Calculations on tetragonal ordered Cd0.5Hg0.5Te in P-4m2 with BLYP yield a calculated VBM–CBM gap of 0.0 eV. Calculations on Lu2Co3Ru3B4 in Cmmm with r2SCAN yield an electronic density of states near the Fermi level (within about 0.4 eV) of 0.441 states/eV per atom. With PBE+D3(BJ), we obtain for a sheet of rhombohedral Zn2NCl in R3m (3 layers) a mean nearest-neighbour (NN) spacing of 2.051 Å, a geometric thickness (center to center of the outermost atoms) of 16.44 Å and an average interlayer spacing of 6.475 Å. With vdW-DF, we obtain for a sheet of 2H-vanadium disulfide in P63/mmc (2 layers) an electronic density of states near the Fermi level (within about 0.2 eV) of 0.280 states/eV per atom, a spin polarisation in the vicinity of the Fermi level of -33.04 % and a largest on-site spin moment of 0.886 μ_B. Calculations on a Ge_In center in rhombohedral InGa2AlO6 in R3 (1 in 4) with PBEsol yield a unit-cell edge length a of 5.067 Å, a c-axis length of 13.62 Å, an average distance from the dopant site to its 6 nearest neighbors of 2.083 Å and a change in average atomic volume of -0.546 %. With PBE+D3(BJ), we obtain for a sheet of monoclinic HfSnSe4 in C2/m (1 layer) an electron band mass of 0.48 m_0. Calculations on a Ga_Co center in costibite cobalt antimony sulfide in Pmn21 (1 in 8) with PBEsol yield a unit-cell edge length a of 3.626 Å, a unit-cell parameter b of 4.860 Å, a c-axis length of 5.818 Å, an average distance from the dopant site to its 6 nearest neighbors of 2.558 Å and a change in average atomic volume of 3.853 %. Calculations on monoclinic Na4TiSnO6 in C2 with PBEsol yield a calculated VBM–CBM gap of 3.0 eV. With HSE06@PBE, we obtain for trigonal La2YLuO6 in P3m1 a calculated VBM–CBM gap of 6.0 eV. With PBEsol, we obtain for orthorhombic NaLiBaCa5N2 in Amm2 an E_f of -0.4 eV/atom. With PBE, we obtain for a Va_W^0 center in monoclinic ordered W0.5Mo0.5Si2 in C2/m (36-atom cell) an electronic density of states near the Fermi level (within about 0.4 eV) of 0.128 states/eV per atom. Calculations on a (11-20)-oriented surface of hexagonal LiBaBi in P-6m2 (4.9 Å film) with PBE yield a vacuum work function of 1.9 eV. With PBEsol, we obtain for rhombohedral ordered Ba0.5Sr0.5F2 in R-3m an elastic stiffness coefficient c33 of 109.7 GPa and an elastic stiffness coefficient c44 of 32.82 GPa. Calculations on a Cd_Al center (site 3 of 3) in monoclinic ordered In0.5Al0.5N in Cm (16.7% Cd) with PBEsol (remark: doubtful: the moment doesn't fit the electron count, so bands are partly filled on this k-mesh) yield a M_tot per cell of 0.707 μ_B and a largest on-site spin moment of 0.119 μ_B. Calculations on a (010)-oriented surface of C54 titanium disilicide (4.1 Å film) with PBE yield an electronic density of states near the Fermi level (within about 0.2 eV) of 0.798 states/eV per atom. Calculations on a (010)-oriented surface of monoclinic HfSnO4 in P21/c (9.6 Å film) with PBE yield an ionization potential (IP) of 7.6 eV. Calculations on a Ti_Hf center in C40 HfSn2 (16.7% Ti) with PBE yield an electronic density of states near the Fermi level (within about 0.4 eV) of 0.453 states/eV per atom. Calculations on rhombohedral TiNbCN in R3m with PBEsol yield a cell volume per atom of 10 Å^3/atom. Calculations on monoclinic Hg9Zn9P2S16 in Cm (close pair) with r2SCAN yield a shortest P–P distance of 3.569 Å. Calculations on tetragonal Ba2ZrTiO6 in P4/mmm with r2SCAN yield an isotropic shear modulus μ (Hill approximation) of 109.2 GPa, a Young's modulus E in the Hill approximation of 270.6 GPa, an elastic stiffness coefficient c11 of 321.4 GPa, an elastic stiffness coefficient c12 of 102.3 GPa, an elastic stiffness coefficient c13 of 97.37 GPa and an elastic stiffness coefficient c33 of 316.8 GPa. With PBEsol, we obtain for tetragonal Y3InPN3 in P4/mmm an E_f of -1.0 eV/atom. Calculations on a (11-20)-oriented surface of A7 antimony (8.8 Å film) with PBE yield a vacuum work function of 4.3 eV. In the lab, Sb (A7, R-3m) shows a work function of 4.56 eV (photoelectric). Calculations on tetragonal SrCdSbF in P4/nmm with RPBE (remark: without LO-TO splitting) yield a highest phonon wavenumber at q = 0 (without LO–TO splitting) of 220 cm^-1. Calculations on a (111)-oriented surface of L12 ScPt3 (6.9 Å film) with PBE yield a calculated VBM–CBM gap of 0.0 eV. Calculations on tetragonal Pb2AlTaO6 in P4/mmm with PBE yield a unit-cell edge length a of 3.987 Å and a c-axis length of 7.907 Å. Calculations on the (101) surface of L10 NiFe in P4/mmm (16.5 Å film) with r2SCAN yield an electronic density of states near the Fermi level (within about 0.2 eV) of 0.686 states/eV per atom, a spin polarisation in the vicinity of the Fermi level of -57.08 % and a largest on-site spin moment of 3.124 μ_B. Calculations on a Cd_Ga center (site 1 of 3) in monoclinic ordered Ga0.6Al0.4As in Cm (1 in 9) with LDA yield a calculated occupied-unoccupied gap of 0.000 eV. Calculations on rock-salt scandium nitride with r2SCAN yield an isotropic shear modulus μ (Hill approximation) of 167.7 GPa, a Young's modulus E in the Hill approximation of 398.3 GPa, an elastic stiffness coefficient c11 of 417.5 GPa, an elastic stiffness coefficient c12 of 110.3 GPa, an elastic stiffness coefficient c44 of 177.7 GPa and a ν_H of 0.188. Calculations on a sheet of rhombohedral GaSbSe2Te in R3m (1 layer) with PBE+D3 (remark: doubtful: it includes the strain energy of another functional's geometry) yield an E_f of -0.2 eV/atom. Calculations on triclinic NbWMo2S8 in P1 with r²SCAN+rVV10 yield an electronic density of states near the Fermi level (within about 0.4 eV) of 0.225 states/eV per atom. With r²SCAN+rVV10, we obtain for a sheet of orthorhombic PbBr2 (lead bromide) in Pnma (3 layers) a conduction band minimum below the vacuum level of 4.2 eV. With HSE06@PBE, we obtain for a (11-20)-oriented surface of rhombohedral ordered Mg0.5Zn0.5Te in R3m (8.8 Å film) a calculated VBM–CBM gap of 2.9 eV.